First-principles data

With r2SCAN on r2SCAN+rVV10 geometries, we obtain for a surface Cu atom (bonded to 2 O; 0.6 Å below the adsorbate-free surface's top heavy atom) beside reacted 1,3-dimethylimidazol-2-ylidene (turned into C5H8N2O (with O from the slab, with no bond to the surface)) on clean Cu2O(111) (coverage 0.81 per nm²) (remark: another termination may be more stable; the surface is metastable, as it has a lower form; includes a rearrangement of the slab; other products may be lower) a net Bader charge of the copper atom in the ground state of 0.58 e and a final-state Bader charge of Cu, including the core-hole charge of 1.12 e.
With r2SCAN on r2SCAN+rVV10 geometries, we obtain for a surface Cu atom (bonded to 9 Cu, and to I and In of the adsorbate; level with the adsorbate-free surface's top heavy atom) beside reacted InI3 (split into In (on Cu) and 3 × I (on Cu)) on bare Cu(111) (coverage 1.14 per nm²) (remark: other products may be lower) a net Bader charge of the copper atom in the ground state of 0.01 e and a final-state Bader charge of Cu, including the core-hole charge of 0.52 e.
Calculations on H(i)-Cu(Ga) in gallium(III) arsenide (charge -1, atom: Cu with 1 H at 1.72 Å and 3 As at 2.32 Å, part of the defect) with r2SCAN yield a net Bader charge on Cu in the ground state of 0.18 e.
With r2SCAN, we obtain for the point defect Cu(Ir) in Al1 Ir1 (space group Pm-3m) a net Bader charge of copper of -0.73 e, a Cu site moment, m(Cu) of 0 μB, an Ω_rel of -1.2 Å³, a shortest Cu-Al interatomic distance of 2.54 angstrom and a shortest Cu-Ir interatomic distance of 3.01 angstrom.